{"formula": "InAs", "sg": "P63mc", "case": "(11-20) inversion domain boundary with the IDB* structure, periodic images 30 Å apart", "xc": "TASK on r2SCAN geometries", "remark": "not checked against measurements; a shift away from the gap comes only from the repetition", "calculated narrowing of the energy gap E_g [eV]": -0.036, "valence band maximum relative to that of the perfect crystal [eV]": -0.007, "E_CBM − E_CBM(perfect crystal) [eV]": 0.029}
{"formula": "GaP", "sg": "P63mc", "case": "(10-10) inversion domain boundary with the IDB* structure, periodic images 30 Å apart", "xc": "HSE06 on r2SCAN geometries", "remark": "not checked against measurements; a shift away from the gap comes only from the repetition", "calculated narrowing of the energy gap E_g [eV]": -0.004, "valence band maximum relative to that of the perfect crystal [eV]": -0.013, "E_CBM − E_CBM(perfect crystal) [eV]": -0.009}
{"formula": "BN", "sg": "F-43m", "case": "inclusion of four hexagonally stacked layers on (111), both faces together, repeated every 52 Å", "xc": "HSE06 on r2SCAN geometries", "remark": "not checked against measurements; a shift away from the gap comes only from the repetition", "calculated narrowing of the energy gap E_g [eV]": 0.055, "valence band maximum relative to that of the perfect crystal [eV]": 0.088, "E_CBM − E_CBM(perfect crystal) [eV]": 0.033}
{"formula": "SiC", "sg": "F-43m", "case": "APB on (110), one fault every 29 Å, translated parallel to the plane from the ideal position, stretched 2% along both in-plane axes", "xc": "TASK on r2SCAN geometries", "remark": "not checked against measurements; a shift away from the gap comes only from the repetition; not converged with the faults' spacing", "calculated narrowing of the energy gap E_g [eV]": 0.877, "valence band maximum relative to that of the perfect crystal [eV]": 0.902, "E_CBM − E_CBM(perfect crystal) [eV]": 0.025}